According to ωB97M-V//r2SCAN+rVV10, the etch step *OH + *OH → *O + H2O(g) (H2O forming from OH and a neighbouring OH; once the site has reacted with 2 HF) on pristine TiO2-terminated (001) facet of SrTiO3 in its tetragonal phase (A = 1.21 nm² per surface cell) (remark: not checked against measurements) has a desorption energy (E_des) of the gas-phase product of 0.53 eV.